{"compound": "In(101) deposited on WSi2(110)", "method": "r2SCAN+rVV10", "W_sep [J/m^2]": 1.77, "min(W_sep, 2γ_metal) [J/m^2]": 1.03, "wetting angle θ [deg]": 0, "metal–substrate distance [Å]": 2.42}
{"compound": "cubic AlSb(110)/tetragonal CuGaTe2(110)", "method": "r2SCAN+rVV10 with HSE06 band edges", "valence band offset E_v(AlSb) − E_v(CuGaTe2) [eV]": 0.04}
{"compound": "Si→Se substitution at the NiSi(212)/Si(001) junction interface", "system": "at a coverage of 1.69 × 10¹⁴ atoms cm⁻²", "method": "r2SCAN", "remark": "an idealized interface; this method failed its lab check", "electron SBH [eV]": 0.30, "p-type SBH [eV]": 0.48}
{"compound": "Pt3Sn(111) deposited on CoSi(001)", "method": "r2SCAN+rVV10", "metal–substrate distance [Å]": 1.95}
{"compound": "Fm-3m ThP(100) on Pm-3m LaPd3(100)", "method": "r2SCAN+rVV10", "W_sep [J/m^2]": 2.92, "shortest interatomic distance across the interface [Å]": 2.84, "CPD [eV]": -1.96}
{"compound": "rhombohedral MgCN2(01-12) with a tetragonal ZnF2(110) overlayer", "method": "r2SCAN+rVV10", "W_sep [J/m^2]": 0.92, "shortest interatomic distance across the interface [Å]": 1.90, "interface dipole Δ [eV]": 1.30}
{"compound": "amorphous Ga0.7Y0.3O1.5 on 4H-SiC", "method": "r2SCAN with hybrid band edges", "remark": "a learned potential made the glass", "valence band offset (barrier for holes) [eV]": 2.311}
{"compound": "orthorhombic Ag2SO4(001) with a cubic K2O(111) overlayer", "method": "r2SCAN+rVV10", "W_sep [J/m^2]": 0.47, "shortest interatomic distance across the interface [Å]": 2.63, "interface dipole Δ [eV]": -2.60}
{"compound": "amorphous Ho0.6Al0.4O1.5 on GaN", "method": "r2SCAN", "remark": "a learned potential made the glass", "density of the insulating layer [g/cm³]": 6.578, "optical dielectric constant of the insulator": 3.367}
{"compound": "cubic Cs2TeCl6(100) with a cubic V3Si(100) overlayer", "method": "r2SCAN+rVV10", "shortest interatomic distance across the interface [Å]": 2.34, "interface dipole Δ [eV]": 0.36}
{"compound": "Ccce AuSn4(010) on Fm-3m Al(100)", "method": "r2SCAN+rVV10", "W_sep [J/m^2]": 1.50, "shortest interatomic distance across the interface [Å]": 2.62, "CPD [eV]": -0.15}
{"compound": "F-43m ZnSe(110) on P-4m2 Ga2AsP(112) [zincblende (110)], fit 2", "method": "r2SCAN+rVV10", "W_sep [J/m^2]": 1.44, "shortest interatomic distance across the interface [Å]": 2.32, "interface dipole Δ [eV]": -0.07}
{"compound": "orthorhombic MoO3(100) with a hexagonal Mg3BN3(10-10) overlayer", "method": "r2SCAN+rVV10", "W_sep [J/m^2]": 0.74, "shortest interatomic distance across the interface [Å]": 2.04, "interface dipole Δ [eV]": -2.37}
{"compound": "monoclinic La2Si2O7(011)/SiC(110) [F-43m]", "method": "r2SCAN+rVV10 with HSE06 band edges", "valence band offset E_v(La2Si2O7) − E_v(SiC) [eV]": -1.09, "conduction band offset E_c(La2Si2O7) − E_c(SiC) [eV]": 3.63}
{"compound": "W(110) [Im-3m] with a tetragonal LaOF(101) overlayer", "method": "r2SCAN+rVV10", "remark": "this method missed its lab check", "static relative permittivity of the film normal to the interface": 13.7}
{"compound": "Ni(111) deposited on rock salt-structured TaN(001)", "method": "r2SCAN+rVV10", "wetting angle θ [deg]": 59, "metal–substrate distance [Å]": 2.11}